First-principles data

* bare Mo(110), reaction Ru(tmm)(CO)3 → Ru(tmm)(CO)2* + CO* (Ru(tmm)(CO)3 = tricarbonyl(trimethylenemethane)ruthenium) at a full inhibitor layer of acetic acid (bound by AcOH → C2H3O* + O* + ½ H2; 3.9 per nm²), less one molecule per cell,, 1.54 nm² cell: optB88-vdW//r2SCAN+rVV10 (remark: not checked against measurements; from a constrained structure, not a true saddle; the inhibitors move aside, over an unknown barrier; the top may be a constrained point on the way into the layer) apparent barrier (transition state vs. separated reactants) 0.91 eV, ΔETS = ETS(with inhibitor) − ETS(without inhibitor), best site on each surface 5.41 eV
* amorphous SiO₂ with 4.1×10¹⁴ OH/cm², reaction O-[C4H12NSi]* + AlMe3 → O-AlMe2* + [C4H12NSi]Me (AlMe3 = trimethylaluminium) at a full inhibitor layer of bis(dimethylamino)dimethylsilane (bound by SiMe2(NMe2)2 + H* → SiC4H12N* + C2H7N; 2.1 per nm²), lateral cell area: 1.45 nm²: rev-vdW-DF2//r2SCAN+rVV10 (remark: not checked against measurements; one patch of a glass that a learned potential made; the slab has a lower form) apparent barrier (transition state vs. separated reactants) 0.74 eV, Ea from the adsorbed state 1.86 eV, energy of the adsorbed products relative to the separated reactants -1.30 eV
* amorphous HfO2 with 6.7 OH per nm², reaction O-H* + MoO2Cl2 → O-MoO2Cl* + HCl at a full inhibitor layer of butanethiol (bound by BuSH + OH* → C4H9S* + H2O; 3.3 per nm²), less one molecule per cell,, 1.19 nm² cell: ωB97M-V//r2SCAN+rVV10 (remark: not checked against measurements; one patch of a glass that a learned potential made) apparent barrier (transition state vs. separated reactants) -0.71 eV, Ea from the adsorbed state 0.53 eV, ΔETS = ETS(with inhibitor) − ETS(without inhibitor), best site on each surface 0.38 eV, energy of the adsorbed products relative to the separated reactants -0.92 eV, reaction energy to the fully separated products, referenced to the separated reactants -0.54 eV
* amorphous Al2O3 with 7.2 OH per nm², reaction PhCOOH → C7H5O2* + H* (by O-H scission; PhCOOH = benzoic acid), 1.11 nm² cell: r2SCAN+rVV10 (remark: this method missed its lab check on barriers; one patch of a glass that a learned potential made; other bonds change too; the slab has a lower form) apparent barrier (transition state vs. separated reactants) -1.38 eV